Within r2SCAN with a full core hole, an O atom (neighbours Ga at 1.92 Å (which has 4 O), In at 2.16 Å (4 O), In at 2.37 Å (6 O), Zn at 2.37 Å (4 O); 2.19 Å from the defect) at an O vacancy (charge +2; the missing O was bonded to 1 In and 2 Ga; nearest metals Ga at 1.9 Å, Ga at 2.0 Å, In at 2.6 Å, In at 3.0 Å and Zn at 3.5 Å) in amorphous InGaZnO4 of low density (5.24 g/cm³) (1 eV broadening, energy scale calibrated to ZnO's measured peak) (remark: such values missed their lab check; a learned potential made the glass) is found to have an onset of the O K-edge absorption (where the cross-section reaches 0.25 Mb) of 531.48 eV, a centroid of the O K-edge absorption (over 528 to 548 eV) of 537.93 eV, a peak energy of the O K-edge absorption (1st of 2 peaks) of 532.8 eV and a peak energy of the O K-edge absorption (2nd of 2 peaks) of 540.9 eV.